Calculated properties

| formula | case | method | result |
|---|---|---|---|
| cyclo[C(CH2)CHCHCHCH] adsorbed on Si-terminated ZrSi2(021) (axes c < a < b) | - | rev-vdW-DF2 | d_min(C–Si), adsorbate C to surface Si 1.97 Å; maximum C-C bond length within the adsorbate 1.50 Å |
| CH3NCH2 on Si-precovered (11.8 nm⁻²), Si-terminated Mo3Si(110) | in-plane cell area 1.35 nm² | rev-vdW-DF2 | d_min(C–Si), adsorbate C to surface Si 1.93 Å; d_min(N–Si), adsorbate N to surface Si 1.73 Å; longest C-H bond length in the adsorbate 1.11 Å; d_C–N of the adsorbed species 1.46 Å |